First-principles data

At the r2SCAN+rVV10 level, CsBi2S4 (P-1) shows an EFG tensor eigenvalue V<sub>zz</sub> for Cs of 7.75 ×10²¹ V/m², a Cs-site field-gradient asymmetry parameter of 0.24, a magnitude of e²qQ/h at the Cs site of 0.643 MHz and a highest nuclear quadrupole resonance frequency of cesium of 0.137 MHz.
At the r2SCAN+rVV10 level, C<sub>28</sub>H<sub>30</sub>N<sub>4</sub>NiO<sub>8</sub> (P-1) shows an EFG tensor eigenvalue V<sub>zz</sub> for Ni of -4.31 ×10²¹ V/m², a Ni-site field-gradient asymmetry parameter of 0.44, a magnitude of e²qQ/h at the Ni site of 16.9 MHz and a highest nuclear quadrupole resonance frequency of nickel of 8.72 MHz.
According to r2SCAN+U, potassium uranium tantalum oxide (K<sub>2</sub>UTaO<sub>6</sub>) (Fm-3m) has an EFG tensor eigenvalue V<sub>zz</sub> for K of 0.00 ×10²¹ V/m², an EFG tensor eigenvalue V<sub>zz</sub> for U of 0.00 ×10²¹ V/m², an EFG tensor eigenvalue V<sub>zz</sub> for Ta of 0.00 ×10²¹ V/m², an EFG tensor eigenvalue V<sub>zz</sub> for O of 1.69 ×10²¹ V/m², an O-site field-gradient asymmetry parameter of 0.00 and a magnitude of e²qQ/h at the O site of 1.05 MHz.
According to DFT-r2SCAN, Rb<sub>2</sub>AlH<sub>2</sub>F<sub>3</sub> (Cmmm) has an EFG tensor eigenvalue V<sub>zz</sub> for Rb of 5.51 ×10²¹ V/m², a Rb-site field-gradient asymmetry parameter of 0.55, a magnitude of e²qQ/h at the Rb site of 17.8 MHz, a highest nuclear quadrupole resonance frequency of rubidium of 9.34 MHz, an EFG tensor eigenvalue V<sub>zz</sub> for Al of -4.21 ×10²¹ V/m² and an Al-site field-gradient asymmetry parameter of 0.92.
At the DFT-r2SCAN level, chromium tin selenide (CrSnSe<sub>2</sub>) (R-3m) shows an EFG tensor eigenvalue V<sub>zz</sub> for Se of 5.43 ×10²¹ V/m² and a Se-site field-gradient asymmetry parameter of 0.60.
At the r2SCAN+rVV10 level, KCuZrTeSe<sub>2</sub> (Cmcm) shows an EFG tensor eigenvalue V<sub>zz</sub> for Te of -1.24 ×10²¹ V/m², a Te-site field-gradient asymmetry parameter of 0.88, an EFG tensor eigenvalue V<sub>zz</sub> for Se of 7.71 ×10²¹ V/m² and a Se-site field-gradient asymmetry parameter of 0.53.
According to r2SCAN+rVV10, UH₁₂C₈O₆ (P1̄) has an EFG tensor eigenvalue V<sub>zz</sub> for U of 95.2 ×10²¹ V/m² and a U-site field-gradient asymmetry parameter of 0.32.
According to DFT-r2SCAN, potassium thallium platinum oxide (K<sub>2</sub>Tl<sub>2</sub>PtO<sub>6</sub>) (C2/m) has an EFG tensor eigenvalue V<sub>zz</sub> for K of -3.55 ×10²¹ V/m², a K-site field-gradient asymmetry parameter of 0.15, a magnitude of e²qQ/h at the K site of 5.17 MHz, a highest nuclear quadrupole resonance frequency of potassium of 2.60 MHz, an EFG tensor eigenvalue V<sub>zz</sub> for Tl of 22.1 ×10²¹ V/m² and a Tl-site field-gradient asymmetry parameter of 0.07.
According to DFT-r2SCAN, Ca<sub>3</sub>Au<sub>4</sub>Bi intermetallic (R-3m) has an EFG tensor eigenvalue V<sub>zz</sub> for Bi of 24.1 ×10²¹ V/m², a Bi-site field-gradient asymmetry parameter of 0.00, a magnitude of e²qQ/h at the Bi site of 246 MHz and a highest nuclear quadrupole resonance frequency of bismuth of 41.0 MHz.
According to r2SCAN+rVV10, KPbPS<sub>4</sub> (P2<sub>1</sub>/m) has an EFG tensor eigenvalue V<sub>zz</sub> for P of 0.86 ×10²¹ V/m² and a P-site field-gradient asymmetry parameter of 0.18.
At the r2SCAN+rVV10 level, Tl3BBr6 (Cmc21) shows an EFG tensor eigenvalue V<sub>zz</sub> for B of 0.174 ×10²¹ V/m², a B-site field-gradient asymmetry parameter of 0.97, a magnitude of e²qQ/h at the B site of 0.171 MHz and a highest nuclear quadrupole resonance frequency of boron of 0.098 MHz.
According to r2SCAN+rVV10, KGdNb6Cl18 (R3) has an EFG tensor eigenvalue V<sub>zz</sub> for K of 0.22 ×10²¹ V/m², a K-site field-gradient asymmetry parameter of 0.00, a magnitude of e²qQ/h at the K site of 0.323 MHz, a highest nuclear quadrupole resonance frequency of potassium of 0.161 MHz, an EFG tensor eigenvalue V<sub>zz</sub> for Gd of -0.97 ×10²¹ V/m² and a Gd-site field-gradient asymmetry parameter of 0.00.
According to DFT-r2SCAN, Sc4Nb2Sn3C3 (C2/c) has an EFG tensor eigenvalue V<sub>zz</sub> for Nb of 5.97 ×10²¹ V/m², a Nb-site field-gradient asymmetry parameter of 0.41, a magnitude of e²qQ/h at the Nb site of 46.2 MHz and a highest nuclear quadrupole resonance frequency of niobium of 7.59 MHz.
At the DFT-r2SCAN level, AgGaSn<sub>3</sub> intermetallic (C2/m) shows an EFG tensor eigenvalue V<sub>zz</sub> for Ag of 2.39 ×10²¹ V/m², an Ag-site field-gradient asymmetry parameter of 0.92, an EFG tensor eigenvalue V<sub>zz</sub> for Ga of -6.15 ×10²¹ V/m², a Ga-site field-gradient asymmetry parameter of 0.76, a magnitude of e²qQ/h at the Ga site of 25.4 MHz and a highest nuclear quadrupole resonance frequency of gallium of 13.9 MHz.
According to DFT-r2SCAN, Ru3RhGa4 (Pmmm) has an EFG tensor eigenvalue V<sub>zz</sub> for Rh of 3.24 ×10²¹ V/m² and a Rh-site field-gradient asymmetry parameter of 0.20.
At the DFT-r2SCAN level, Zr<sub>2</sub>Pd<sub>9</sub>Sn intermetallic (P4/mmm) shows an EFG tensor eigenvalue V<sub>zz</sub> for Zr of 0.24 ×10²¹ V/m², a Zr-site field-gradient asymmetry parameter of 0.00, a magnitude of e²qQ/h at the Zr site of 1.01 MHz, a highest nuclear quadrupole resonance frequency of zirconium of 0.303 MHz, an EFG tensor eigenvalue V<sub>zz</sub> for Sn of 1.40 ×10²¹ V/m² and a Sn-site field-gradient asymmetry parameter of 0.00.
At the DFT-r2SCAN level, molybdenum nickel boride (MoNi<sub>2</sub>B<sub>4</sub>) (Immm) shows an EFG tensor eigenvalue V<sub>zz</sub> for Mo of 4.81 ×10²¹ V/m², a Mo-site field-gradient asymmetry parameter of 0.02, a magnitude of e²qQ/h at the Mo site of 2.56 MHz, a highest nuclear quadrupole resonance frequency of molybdenum of 0.767 MHz, an EFG tensor eigenvalue V<sub>zz</sub> for Ni of 5.18 ×10²¹ V/m² and a Ni-site field-gradient asymmetry parameter of 0.74.
According to DFT-r2SCAN, calcium manganese rhodium arsenide (Ca<sub>2</sub>MnRh<sub>4</sub>As<sub>3</sub>) (P-4m2) has an EFG tensor eigenvalue V<sub>zz</sub> for Ca of 0.73 ×10²¹ V/m², a Ca-site field-gradient asymmetry parameter of 0.78, a magnitude of e²qQ/h at the Ca site of 0.718 MHz, a highest nuclear quadrupole resonance frequency of calcium of 0.144 MHz, an EFG tensor eigenvalue V<sub>zz</sub> for Mn of 1.32 ×10²¹ V/m² and a Mn-site field-gradient asymmetry parameter of 0.00.
According to DFT-r2SCAN, La2ZnIn2 (C2/m) has an EFG tensor eigenvalue V<sub>zz</sub> for Zn of 3.08 ×10²¹ V/m², a Zn-site field-gradient asymmetry parameter of 0.62, a magnitude of e²qQ/h at the Zn site of 9.08 MHz and a highest nuclear quadrupole resonance frequency of zinc of 2.56 MHz.
According to DFT-r2SCAN, YAuZn<sub>3</sub> intermetallic (P2<sub>1</sub>/m) has an EFG tensor eigenvalue V<sub>zz</sub> for Y of 3.83 ×10²¹ V/m² and an Y-site field-gradient asymmetry parameter of 0.26.
At the r2SCAN+U level, chromium molybdenum fluoride (Cr<sub>2</sub>MoF<sub>8</sub>) (C2/m) shows an EFG tensor eigenvalue V<sub>zz</sub> for Cr of -0.72 ×10²¹ V/m², a Cr-site field-gradient asymmetry parameter of 0.36, a magnitude of e²qQ/h at the Cr site of 2.60 MHz, a highest nuclear quadrupole resonance frequency of chromium of 1.33 MHz, an EFG tensor eigenvalue V<sub>zz</sub> for Mo of 3.22 ×10²¹ V/m² and a Mo-site field-gradient asymmetry parameter of 0.66.
According to r2SCAN+rVV10, potassium gadolinium iodide (K<sub>3</sub>GdI<sub>6</sub>) (C2) has an EFG tensor eigenvalue V<sub>zz</sub> for Gd of 1.53 ×10²¹ V/m², a Gd-site field-gradient asymmetry parameter of 0.99, a magnitude of e²qQ/h at the Gd site of 47.0 MHz and a highest nuclear quadrupole resonance frequency of gadolinium of 27.1 MHz.
According to r2SCAN+rVV10, C₃H₃F₃LiNO₃S (P2₁/c) has an EFG tensor eigenvalue V<sub>zz</sub> for Li of -0.054 ×10²¹ V/m², a Li-site field-gradient asymmetry parameter of 0.95, a magnitude of e²qQ/h at the Li site of 0.053 MHz, a highest nuclear quadrupole resonance frequency of lithium of 0.030 MHz, an EFG tensor eigenvalue V<sub>zz</sub> for N of -6.71 ×10²¹ V/m² and a N-site field-gradient asymmetry parameter of 0.02.
According to r2SCAN+rVV10, tantalum telluride (TaTe<sub>2</sub>) (C2/m) has an EFG tensor eigenvalue V<sub>zz</sub> for Ta of -29.7 ×10²¹ V/m², a Ta-site field-gradient asymmetry parameter of 0.45, a magnitude of e²qQ/h at the Ta site of 2275 MHz and a highest nuclear quadrupole resonance frequency of tantalum of 478 MHz.
According to r2SCAN+U, CaCo3Si4O12 (P1) has an EFG tensor eigenvalue V<sub>zz</sub> for Ca of 4.35 ×10²¹ V/m², a Ca-site field-gradient asymmetry parameter of 0.96, a magnitude of e²qQ/h at the Ca site of 4.29 MHz and a highest nuclear quadrupole resonance frequency of calcium of 0.829 MHz.
According to r2SCAN+rVV10, SrCaMnSe3 (Pnma) has an EFG tensor eigenvalue V<sub>zz</sub> for Sr of -2.92 ×10²¹ V/m², a Sr-site field-gradient asymmetry parameter of 0.12, a magnitude of e²qQ/h at the Sr site of 21.6 MHz, a highest nuclear quadrupole resonance frequency of strontium of 3.59 MHz, an EFG tensor eigenvalue V<sub>zz</sub> for Ca of -0.78 ×10²¹ V/m² and a Ca-site field-gradient asymmetry parameter of 0.77.
At the r2SCAN+U level, strontium chromium americium oxide (SrCrAmO<sub>4</sub>) (I4mm) shows an EFG tensor eigenvalue V<sub>zz</sub> for Sr of -5.29 ×10²¹ V/m², a Sr-site field-gradient asymmetry parameter of 0.10, a magnitude of e²qQ/h at the Sr site of 39.0 MHz, a highest nuclear quadrupole resonance frequency of strontium of 6.50 MHz, an EFG tensor eigenvalue V<sub>zz</sub> for Cr of 3.63 ×10²¹ V/m² and a Cr-site field-gradient asymmetry parameter of 0.26.
At the DFT-r2SCAN level, LaPd<sub>8</sub>Ga<sub>4</sub> intermetallic (I4/mmm) shows an EFG tensor eigenvalue V<sub>zz</sub> for La of -2.74 ×10²¹ V/m², a La-site field-gradient asymmetry parameter of 0.00, a magnitude of e²qQ/h at the La site of 13.7 MHz, a highest nuclear quadrupole resonance frequency of lanthanum of 2.93 MHz, an EFG tensor eigenvalue V<sub>zz</sub> for Ga of 6.05 ×10²¹ V/m² and a Ga-site field-gradient asymmetry parameter of 0.18.
According to r2SCAN+U+rVV10, Cr(NH<sub>3</sub>)<sub>4</sub>(OH)Cl<sub>2</sub>·2H<sub>2</sub>O (P-1) has an EFG tensor eigenvalue V<sub>zz</sub> for Cr of 0.60 ×10²¹ V/m², a Cr-site field-gradient asymmetry parameter of 0.86, a magnitude of e²qQ/h at the Cr site of 2.18 MHz and a highest nuclear quadrupole resonance frequency of chromium of 1.22 MHz.
At the r2SCAN+rVV10 level, CaYBi intermetallic (I4/mmm) shows an EFG tensor eigenvalue V<sub>zz</sub> for Bi of -4.63 ×10²¹ V/m², a Bi-site field-gradient asymmetry parameter of 0.00, a magnitude of e²qQ/h at the Bi site of 47.2 MHz and a highest nuclear quadrupole resonance frequency of bismuth of 7.87 MHz.
At the DFT-r2SCAN level, TmFe₂Si₂ (I4/mmm) shows an EFG tensor eigenvalue V<sub>zz</sub> for Fe of -0.76 ×10²¹ V/m², a Fe-site field-gradient asymmetry parameter of 0.00, an EFG tensor eigenvalue V<sub>zz</sub> for Si of 1.17 ×10²¹ V/m² and a Si-site field-gradient asymmetry parameter of 0.00.
At the DFT-r2SCAN level, manganese rhodium germanide (MnRhGe) (Pnma) shows an EFG tensor eigenvalue V<sub>zz</sub> for Ge of 7.08 ×10²¹ V/m², a Ge-site field-gradient asymmetry parameter of 0.35, a magnitude of e²qQ/h at the Ge site of 33.6 MHz and a highest nuclear quadrupole resonance frequency of germanium of 5.54 MHz.